[r2SCAN] lanthanum platinum germanide (LaPtGe) in No. 62: formation energy = -1.14 eV per atom
[r2SCAN] Mn-Be-Al compound Mn₂BeAl in No. 225: magnetic moment = 1.58 μB per atom
[r2SCAN] barium chromium protactinium oxide (Ba₂CrPaO₆) in No. 225: formation energy = -3.30 eV per atom
[HSE06] ordered Cs₀.₇₅Li₀.₂₅Sn in No. 36: theoretical band gap = 1.33 eV
[r2SCAN] potassium cobalt iron oxide (K₂CoFeO₄) in No. 82: volume = 15.0 Å³ per atom
[r2SCAN] LiNiO₂ (lithium nickel oxide) in No. 14: share of O p in the valence edge = 58 %
[PBE] ε-zirconium dihydride in No. 139: theoretical band gap = 0.00 eV
[r2SCAN] lutetium zirconium boride (LuZr₂B₂) in No. 194: volume = 16.5 Å³ per atom
[HSE06] LuAuSi in F-43m: theoretical band gap = 0.43 eV
[r2SCAN] sodium cadmium oxide (Na₂CdO₂) in No. 62: volume = 14.4 Å³ per atom
[r2SCAN] Li-Ni compound Li₂Ni₇ in No. 162: density = 7.38 g/cm³, cohesive energy = 3.93 eV/atom, states at Fermi level = 0.91 per eV per atom
[r2SCAN] sodium cadmium sulfide (Na₂CdS₂) in No. 12: density = 3.20 g/cm³, cohesive energy = 2.83 eV/atom
[r2SCAN] K2Nb2WO9 in Cm: volume = 13.4 Å³ per atom
[r2SCAN] GdYCu2Te4 in Cccm: density = 6.25 g/cm³, energy above competing phases = 72 meV/atom, cohesive energy = 4.13 eV/atom
[r²SCAN+rVV10] IrTe6Cl3 in R-3c: volume = 29.1 Å³ per atom
[rev-vdW-DF2] Zr2C in R-3m: density = 6.33 g/cm³, energy above competing phases = 19 meV/atom, states at Fermi level = 0.53 per eV per atom